DFT results

Compound, System, Theory, Remark, Result
single gas-phase pair of neutral Mo and Pb atoms, "lowest electronic state found, classical scattering by the repulsive part of the potential, Mo striking Pb at rest, by laboratory energy", scalar-relativistic r²SCAN, not checked against measurements, nuclear stopping cross section (at 146 eV) 366 eV Å²; nuclear stopping cross section (at 439 eV) 697 eV Å²; nuclear stopping cross section (at 1463 eV) 1330 eV Å²; nuclear stopping cross section (at 4389 eV) 2220 eV Å²
single gas-phase pair of neutral S and Ir atoms, "lowest electronic state found, classical scattering by the repulsive part of the potential, S striking Ir at rest, by laboratory energy", scalar-relativistic r²SCAN, not checked against measurements, nuclear stopping cross section (at 117 eV) 112 eV Å²; nuclear stopping cross section (at 350 eV) 218 eV Å²; nuclear stopping cross section (at 1167 eV) 393 eV Å²; nuclear stopping cross section (at 3500 eV) 604 eV Å²
single gas-phase pair of neutral Be and Ge atoms, "lowest electronic state found, classical scattering by the repulsive part of the potential, Ge striking Be at rest, by laboratory energy", scalar-relativistic r²SCAN, not checked against measurements, nuclear stopping cross section (at 906 eV) 341 eV Å²; nuclear stopping cross section (at 2718 eV) 535 eV Å²; nuclear stopping cross section (at 9059 eV) 753 eV Å²; nuclear stopping cross section (at 27177 eV) 875 eV Å²
an isolated pair of neutral Si and Ru atoms, "lowest electronic state found, classical scattering by the repulsive part of the potential, Si striking Ru at rest, by laboratory energy", scalar-relativistic r²SCAN, not checked against measurements, nuclear stopping cross section (at 128 eV) 156 eV Å²; nuclear stopping cross section (at 383 eV) 292 eV Å²; nuclear stopping cross section (at 1278 eV) 487 eV Å²; nuclear stopping cross section (at 3834 eV) 702 eV Å²
an isolated pair of neutral In and Te atoms, "lowest electronic state found, classical scattering by the repulsive part of the potential, Te striking In at rest, by laboratory energy", scalar-relativistic r²SCAN, not checked against measurements, nuclear stopping cross section (at 211 eV) 582 eV Å²; nuclear stopping cross section (at 633 eV) 1150 eV Å²; nuclear stopping cross section (at 2111 eV) 2180 eV Å²; nuclear stopping cross section (at 6334 eV) 3520 eV Å²
an isolated pair of neutral Cs and Au atoms, "lowest electronic state found, classical scattering by the repulsive part of the potential, Cs striking Au at rest, by laboratory energy", scalar-relativistic r²SCAN, not checked against measurements, nuclear stopping cross section (at 167 eV) 474 eV Å²; nuclear stopping cross section (at 502 eV) 947 eV Å²; nuclear stopping cross section (at 1675 eV) 1860 eV Å²; nuclear stopping cross section (at 5024 eV) 3120 eV Å²
an isolated pair of neutral Rh and Tl atoms, "lowest electronic state found, classical scattering by the repulsive part of the potential, Tl striking Rh at rest, by laboratory energy", scalar-relativistic r²SCAN, not checked against measurements, nuclear stopping cross section (at 299 eV) 748 eV Å²; nuclear stopping cross section (at 896 eV) 1470 eV Å²; nuclear stopping cross section (at 2986 eV) 2820 eV Å²; nuclear stopping cross section (at 8958 eV) 4760 eV Å²
single gas-phase pair of neutral Ar and Ba atoms, "lowest electronic state found, classical scattering by the repulsive part of the potential, Ba striking Ar at rest, by laboratory energy", scalar-relativistic r²SCAN, not checked against measurements, nuclear stopping cross section (at 444 eV) 799 eV Å²; nuclear stopping cross section (at 1331 eV) 1380 eV Å²; nuclear stopping cross section (at 4438 eV) 2230 eV Å²; nuclear stopping cross section (at 13313 eV) 3260 eV Å²
single gas-phase pair of neutral Ag and Hf atoms, "lowest electronic state found, classical scattering by the repulsive part of the potential, Ag striking Hf at rest, by laboratory energy", scalar-relativistic r²SCAN, not checked against measurements, nuclear stopping cross section (at 160 eV) 379 eV Å²; nuclear stopping cross section (at 481 eV) 747 eV Å²; nuclear stopping cross section (at 1604 eV) 1470 eV Å²; nuclear stopping cross section (at 4813 eV) 2500 eV Å²
single gas-phase pair of neutral Te and Cs atoms, "lowest electronic state found, classical scattering by the repulsive part of the potential, Cs striking Te at rest, by laboratory energy", scalar-relativistic r²SCAN, not checked against measurements, nuclear stopping cross section (at 204 eV) 663 eV Å²; nuclear stopping cross section (at 612 eV) 1220 eV Å²; nuclear stopping cross section (at 2042 eV) 2230 eV Å²; nuclear stopping cross section (at 6125 eV) 3520 eV Å²
an isolated pair of neutral Zr and Ru atoms, "lowest electronic state found, classical scattering by the repulsive part of the potential, Zr striking Ru at rest, by laboratory energy", scalar-relativistic r²SCAN, not checked against measurements, nuclear stopping cross section (at 190 eV) 413 eV Å²; nuclear stopping cross section (at 571 eV) 844 eV Å²; nuclear stopping cross section (at 1903 eV) 1650 eV Å²; nuclear stopping cross section (at 5708 eV) 2610 eV Å²
an isolated pair of neutral Mn and Br atoms, "lowest electronic state found, classical scattering by the repulsive part of the potential, Mn striking Br at rest, by laboratory energy", scalar-relativistic r²SCAN, not checked against measurements, nuclear stopping cross section (at 169 eV) 313 eV Å²; nuclear stopping cross section (at 506 eV) 582 eV Å²; nuclear stopping cross section (at 1688 eV) 1020 eV Å²; nuclear stopping cross section (at 5063 eV) 1520 eV Å²
single gas-phase pair of neutral Rh and Ag atoms, "lowest electronic state found, classical scattering by the repulsive part of the potential, Ag striking Rh at rest, by laboratory energy", scalar-relativistic r²SCAN, not checked against measurements, nuclear stopping cross section (at 205 eV) 508 eV Å²; nuclear stopping cross section (at 614 eV) 980 eV Å²; nuclear stopping cross section (at 2048 eV) 1880 eV Å²; nuclear stopping cross section (at 6145 eV) 3120 eV Å²
single gas-phase pair of neutral Cd and Pt atoms, "lowest electronic state found, classical scattering by the repulsive part of the potential, Pt striking Cd at rest, by laboratory energy", scalar-relativistic r²SCAN, not checked against measurements, nuclear stopping cross section (at 274 eV) 704 eV Å²; nuclear stopping cross section (at 821 eV) 1390 eV Å²; nuclear stopping cross section (at 2735 eV) 2670 eV Å²; nuclear stopping cross section (at 8206 eV) 4540 eV Å²
single gas-phase pair of neutral Si and Ir atoms, "lowest electronic state found, classical scattering by the repulsive part of the potential, Ir striking Si at rest, by laboratory energy", scalar-relativistic r²SCAN, not checked against measurements, nuclear stopping cross section (at 784 eV) 673 eV Å²; nuclear stopping cross section (at 2353 eV) 1280 eV Å²; nuclear stopping cross section (at 7844 eV) 2250 eV Å²; nuclear stopping cross section (at 23532 eV) 3430 eV Å²
single gas-phase pair of neutral H and Cl atoms, "lowest electronic state found, classical scattering by the repulsive part of the potential, H striking Cl at rest, by laboratory energy", scalar-relativistic r²SCAN, not checked against measurements, nuclear stopping cross section (at 103 eV) 4.05 eV Å²; nuclear stopping cross section (at 309 eV) 4.96 eV Å²; nuclear stopping cross section (at 1028 eV) 4.61 eV Å²; nuclear stopping cross section (at 3085 eV) 3.59 eV Å²